First-principles data

| Formula | Symmetry | Case | experimental value | Functional | Remark | Result |
|---|---|---|---|---|---|---|
| ordered Ga0.5Al0.5BAs2 | Amm2 | point defect Zn_Ga, 1 out of 4 | - | WC | - | calculated widest gap in the density of states around E_F 0.323 eV; calculated energy of the lowest unoccupied state relative to the highest occupied state 0.000 eV |
| TaTiPtAl3 | P6_3mc | - | - | EAM (force field) | doubtful: it relaxed to a cell whose proportions differ from the given one's by over 8% | atomic volume 16.7 Å^3/atom |
| WO3 | P4/nmm | Er substituting for W, 25% Er | - | PBEsol | - | M_tot per cell 6 μ_B; highest spin moment of any atom 3.111 μ_B |
| RbLiO | Pnma | (110)-oriented surface, d_slab = 9.2 Å | - | PBEsol | - | calculated band gap E_g 1.08 eV |
| half-Heusler TiCoAs | F-43m | - | - | r²SCAN | - | Hill shear modulus 99.72 GPa; VRH-averaged elastic modulus E 252.1 GPa; elastic stiffness constant C11 305.5 GPa; elastic stiffness constant C12 114.5 GPa; elastic stiffness constant C44 102.6 GPa; Poisson's ratio (Hill) 0.264 |
| ilmenite-type ZnTiO3 | - | point defect Rh_Ti, 1 out of 8 | - | BEEF-vdW | doubtful: it includes the strain energy of another functional's geometry | substitution energy E_sub 7.75 eV |
| TaRhCoZn | F-43m | - | - | BEEF-vdW | - | electronic density of states near the Fermi level (within about 0.4 eV) 0.618 states/eV per atom; spin polarization near the Fermi level 30.09 %; highest spin moment of any atom 0.789 μ_B |
| LiZn2AlO4 | I-42m | neutral Li-on-Al antisite, 40-atom cell, from the pure elements | - | MACE-MPA-0 (machine-learned potential) | - | E_f 5.87 eV |
| SrHfO3 | Cmcm | point defect Na_Sr (8-fold site), 1 out of 8 | undoped SrHfO3 (cubic perovskite, Pm-3m): band gap = 6.1 eV | HSE06 | doubtful: the k-mesh, or the interpolation on it, may be too coarse | calculated widest gap in the density of states around E_F 5.618 eV |
| Sr2Pt2Sn | C2/c | (100)-oriented surface, d_slab = 9.8 Å | - | HISS | - | work function 2.67 eV |
| Nb5Se4 | I4/m | point defect Si_Nb (7-fold site), 1 out of 15 | - | r²SCAN+SOC | - | electronic density of states near the Fermi level (within about 0.4 eV) 0.489 states/eV per atom |
| SrNiSi2 | - | thin film exposing the (11-20) face, approximately 10 Å thick, indexed in the ordered unit cell, with Pd on the outermost Ni sites | - | r²SCAN | doubtful | electronic density of states near the Fermi level (within about 0.2 eV) 0.364 states/eV per atom |
| CdGaSbTe | R3m | - | - | r²SCAN | - | a 4.445 Å; unit-cell parameter c 22.34 Å |
| Sc4GaN3 | P6_3/mmc | point defect S_N (site 1 of 2), S doping level: 16.7% | - | r²SCAN | - | electronic density of states near the Fermi level (within about 0.4 eV) 0.289 states/eV per atom |
| NbSn3S8 | P3m1 | I substituting for S (site 3 of 8), 1 in 24 | - | rVV10 | doubtful: the cells may differ in a second way, such as a distortion that only some of them made, so their differences needn't come from the stated change | substitution energy E_sub 0.37 eV |
| VMoTaO6 | P-42_1m | (001)-oriented surface, d_slab = 17.1 Å | - | r²SCAN | - | electronic density of states near the Fermi level (within about 0.2 eV) 0.265 states/eV per atom |